First-principles data

crystal; symmetry; case; theory; remark; result; expt.
Mg2B24C; P-4n2; missing B atom (v_B), 8i site at (0.08, 0.33, 0.6); HSE06; -; "transition level ε(2-/3-) measured from the VBM 3.10 eV; transition level ε(2-/3-) measured down from the CBM 0.29 eV"; -
beta-gallium(III) oxide; -; Fe–F complex (Fe_Ga–F_O); PBE0; -; "transition level ε(2+/+) measured from the VBM 0.70 eV; transition level ε(+/0) measured from the VBM 3.43 eV"; -
diindium triselenide; Imm2; In interstitial (In_i); HSE06; -; "transition level ε(3+/+) measured from the VBM 0.97 eV; transition level ε(3+/+) measured down from the CBM 0.16 eV"; -
HfSc2Ag2S6; P-31m; missing S atom (v_S); HSE06; "further charges may be stable; The perfect crystal gains by a distortion that a defect or a carrier set off in another calculation, so it is probably unstable at 0 K, and these numbers are for the undistorted form"; "transition level ε(2+/0) measured from the VBM 1.01 eV; transition level ε(2+/0) measured down from the CBM 0.86 eV"; -
orthorhombic tantalum(V) nitride; -; Mo-on-Ta substitution (Mo_Ta), 8f site, fractional coordinates 0, 0.13, 0.56; HSE06; -; "transition level ε(+/0) measured from the VBM 1.69 eV; transition level ε(+/0) measured down from the CBM 0.55 eV; transition level ε(0/-) measured from the VBM 1.97 eV; transition level ε(0/-) measured down from the CBM 0.26 eV"; -
chalcopyrite magnesium silicon phosphide; -; Al-on-Mg substitution (Al_Mg); r²SCAN with HSE06 band edges; further charges may be stable; "transition level ε(+/0) measured from the VBM 1.95 eV; transition level ε(+/0) measured down from the CBM 0.05 eV"; -
SnBi4S7; P-3m1; missing S atom (v_S), Wyckoff position 2d (1/3, 2/3, 0.92); HSE06; further charges may be stable; "transition level ε(2+/+) measured from the VBM 1.07 eV; transition level ε(2+/+) measured down from the CBM 0.00 eV; transition level ε(+/0) measured from the VBM 1.07 eV; transition level ε(+/0) measured down from the CBM 0.00 eV"; -
moissanite-6H (silicon carbide); -; P-on-Si substitution (P_Si), 2b site (1/3, 2/3, 0.83); HSE06; further charges may be stable; "transition level ε(+/0) measured from the VBM 2.83 eV; transition level ε(+/0) measured down from the CBM 0.08 eV"; SiC (6H, P63mc): defect level below the conduction band 80 meV (for P, donor, shallowest level), defect level below the conduction band 130 meV (for P, donor, cubic Si site)
ordered Hg0.5Cd0.5Se0.5S0.5; R3m; missing Hg atom (v_Hg); r²SCAN+rVV10 with HSE06 band edges; further charges may be stable; "transition level ε(2+/0) measured from the VBM 0.12 eV; transition level ε(2+/0) measured down from the CBM 0.57 eV; transition level ε(0/2-) measured from the VBM 0.35 eV; transition level ε(0/2-) measured down from the CBM 0.34 eV"; -
chalcopyrite silver indium diselenide; I-42d; antisite Ag on the In sublattice (Ag_In); DD-RSH-CAM; -; "transition level ε(-/2-) measured from the VBM 0.93 eV; transition level ε(-/2-) measured down from the CBM 0.38 eV"; -
LiTlHPO3; C2; C on O's site, site 4c at 0.14 0.19 0.27; HSE06; -; "transition level ε(4+/3+) measured from the VBM 0.08 eV; transition level ε(4+/3+) measured down from the CBM 5.06 eV; transition level ε(3+/2+) measured from the VBM 0.83 eV; transition level ε(3+/2+) measured down from the CBM 4.31 eV; transition level ε(2+/+) measured from the VBM 1.54 eV; transition level ε(2+/+) measured down from the CBM 3.60 eV"; -
LaTlGeSe4; Pbca; H interstitial (H_i); r²SCAN+rVV10 with HSE06 band edges; -; "transition level ε(+/-) measured from the VBM 1.27 eV; transition level ε(+/-) measured down from the CBM 0.72 eV"; -
InSiSe3; P-31m; Br on Se's site; HSE06; further charges may be stable; "transition level ε(+/0) measured from the VBM 1.62 eV; transition level ε(+/0) measured down from the CBM 0.01 eV"; -
m-zirconium dioxide; -; Si–Ga complex (Si_Zr–Ga_Zr); r2SCAN; -; transition level ε(0/-) measured from the VBM 0.42 eV; -
Na5Hf2F13; C2/m; F vacancy, site 8j at 0.13 0.27 0.93; DD-RSH-CAM; further charges may be stable; "transition level ε(+/0) measured from the VBM 10.78 eV; transition level ε(+/0) measured down from the CBM 2.76 eV; transition level ε(0/-) measured from the VBM 11.84 eV"; -
ZrCuNaS3; Cmcm; H interstitial (H_i); HSE06; further charges may be stable; "transition level ε(+/-) measured from the VBM 1.31 eV; transition level ε(+/-) measured down from the CBM 0.09 eV"; -
CdGa4Sb4Se; R3m; Se vacancy; r²SCAN+rVV10 with HSE06 band edges; -; "transition level ε(0/-) measured from the VBM 0.64 eV; transition level ε(0/-) measured down from the CBM 0.16 eV; transition level ε(-/2-) measured from the VBM 0.65 eV; transition level ε(-/2-) measured down from the CBM 0.15 eV"; -
ordered Hf0.5Zr0.5O2; Pc; W-on-Hf substitution (W_Hf), compositionally ordered alloy; r2SCAN; "some electrons of W_Hf(-4) may be the host's own; some electrons of W_Hf(-6) may be the host's own; W_Hf(-6) may not be converged; the host may rearrange around W_Hf(-6)"; transition level ε(4-/6-) measured from the VBM 4.73 eV; -
ordered Mg0.5Cd0.5GeAs2; I-4; Al-on-Ge substitution (Al_Ge), Wyck. 2b, frac. coords. 0 0 0.5; r²SCAN+rVV10 with HSE06 band edges; -; "transition level ε(0/-) measured from the VBM 0.02 eV; transition level ε(0/-) measured down from the CBM 1.09 eV"; -
Nb2P4O15; P2_1; S-on-O substitution (S_O), Wyck. 2a, frac. coords. 0.16 0.21 0.32; DD-RSH-CAM; further charges may be stable; "transition level ε(+/0) measured from the VBM 4.40 eV; transition level ε(+/0) measured down from the CBM 3.50 eV"; -
Ga2SrGe2O8; P2_1/c; missing O atom (v_O), 4e (0.02, 0.08, 0.31); r²SCAN with HSE06 band edges; further charges may be stable; "transition level ε(2+/0) measured from the VBM 2.31 eV; transition level ε(2+/0) measured down from the CBM 2.84 eV"; -
layered monoclinic germanium(IV) sulfide; -; F-on-S substitution (F_S), 4e (0.22, 0.04, 0.38); DD-RSH-CAM; further charges may be stable; "transition level ε(+/-) measured from the VBM 2.60 eV; transition level ε(+/-) measured down from the CBM 1.79 eV"; -
ordered CuGaSe0.5S1.5; C2; Si-on-Ga substitution (Si_Ga); r²SCAN with HSE06 band edges; -; "transition level ε(+/0) measured from the VBM 1.91 eV; transition level ε(+/0) measured down from the CBM 0.02 eV"; -
ordered MgGe0.5Si0.5N2; Pmn2_1; missing Ge atom (v_Ge); r²SCAN with HSE06 band edges; -; "transition level ε(4+/3+) measured from the VBM 0.33 eV; transition level ε(4+/3+) measured down from the CBM 3.64 eV; transition level ε(3+/2+) measured from the VBM 0.42 eV; transition level ε(3+/2+) measured down from the CBM 3.54 eV; transition level ε(2+/+) measured from the VBM 1.43 eV; transition level ε(2+/+) measured down from the CBM 2.54 eV"; -
Si2ON2; Cmc21; F on O's site; HSE06; further charges may be stable; "transition level ε(+/-) measured from the VBM 3.92 eV; transition level ε(+/-) measured down from the CBM 2.67 eV"; -
Ca6SnO8; Fm-3m; interstitial Sn; r²SCAN with HSE06 band edges; -; "transition level ε(4+/2+) measured from the VBM 2.04 eV; transition level ε(4+/2+) measured down from the CBM 2.86 eV; transition level ε(2+/0) measured from the VBM 4.05 eV; transition level ε(2+/0) measured down from the CBM 0.85 eV; transition level ε(0/-) measured from the VBM 4.81 eV; transition level ε(0/-) measured down from the CBM 0.09 eV"; -
ordered In0.75Al0.25P; P-43m; O-on-P substitution (O_P); HSE06; further charges may be stable; "transition level ε(+/-) measured from the VBM 1.30 eV; transition level ε(+/-) measured down from the CBM 0.71 eV"; -
Ag3NSeO3; R3c; C on O's site; HSE06; -; "transition level ε(2+/+) measured from the VBM 0.24 eV; transition level ε(2+/+) measured down from the CBM 1.62 eV; transition level ε(+/0) measured from the VBM 0.88 eV; transition level ε(+/0) measured down from the CBM 0.98 eV"; -
Ba3In2P4; C2/c; Ba on In's site; r²SCAN+rVV10 with HSE06 band edges; -; "transition level ε(+/-) measured from the VBM 0.65 eV; transition level ε(+/-) measured down from the CBM 1.17 eV"; -
MgZrN2; R-3m; Er on Zr's site; r²SCAN with HSE06 band edges; 4f levels left out; "transition level ε(0/-) measured from the VBM 0.01 eV; transition level ε(0/-) measured down from the CBM 2.04 eV"; -
InY3O6; R-3; Mg-on-In substitution (Mg_In), Wyck. 3a, frac. coords. 0 0 0; r²SCAN with HSE06 band edges; -; "transition level ε(0/-) measured from the VBM 1.07 eV; transition level ε(0/-) measured down from the CBM 4.13 eV"; -
ScLu3O6; R-3; Zr-on-Sc substitution (Zr_Sc), Wyck. 3b, frac. coords. 0 0 0.5; HSE06; -; "transition level ε(+/0) measured from the VBM 5.27 eV; transition level ε(+/0) measured down from the CBM 0.68 eV; transition level ε(0/-) measured from the VBM 5.42 eV; transition level ε(0/-) measured down from the CBM 0.53 eV"; -